DFT results

According to OFR2, Ti2Al3Pt3 [R-3m] (1/1 SL) (remark: doubtful: it includes the strain energy of another functional's geometry) has a formation energy of -0.77 eV per atom.
According to LDA, Mo2CoNi [I4/mmm] has a formation energy of -0.03 eV per atom.
According to RPA@r²SCAN, Sc2AsS [R-3m] has a formation energy of -1.81 eV per atom.
According to WC, BiNbO4 [Cmc21] has a formation energy of -2.20 eV per atom.
At the SevenNet-0 (machine-learned potential) level, In2Ga2AsPSb2 [P2] (2 + 2 superlattice) shows a formation energy of -0.18 eV per atom.
At the r2SCAN level, In2Al2PNSb2 [P-4m2] (2 + 2 superlattice) shows a formation energy of -0.14 eV per atom.
At the PBEsol level, BaLaCuSe3 [P2_1/m] shows a formation energy of -1.60 eV per atom.
At the r²SCAN+D3(BJ)-ATM level, YLuLa6O2 [P4/mmm] (1 + 1 superlattice) shows a formation energy of -1.25 eV per atom.